Q: What does r²SCAN+rVV10 give for (cyclopentadienyl)tris(dimethylamido)hafnium adsorbed on a full inhibitor layer of octylphosphonic acid (bound by OctPO3H2 + OH* → PC8H17O3* + H* + H2O; 5.0 per nm²), less one molecule per cell, on amorphous HfO₂ with 6.7 OH/nm² (in-plane cell area 1.19 nm²) (remark: one patch of a glass that a learned potential made; the reference layer relaxed to a lower form)?
A: The shortest H···H distance between the molecule and an inhibitor is 2.19 angstrom, the Δz of the precursor's Hf from the undisturbed layer's top heavy atom, positive above it is 0.7 angstrom and the sum of the Bader net atomic charges over the adsorbed molecule is 0.02 e.

Q: What does rev-vdW-DF2//r²SCAN+rVV10 give for triisobutylaluminium adsorbed on a full inhibitor layer of aniline (bound by aniline → C6H6N* + ½ H2; 1.9 per nm²), less one molecule per cell, on bare Ru(0001) slab (in-plane cell area 1.57 nm²) (remark: not checked against measurements)?
A: The molecular adsorption energy (negative if bound) is -1.92 eV.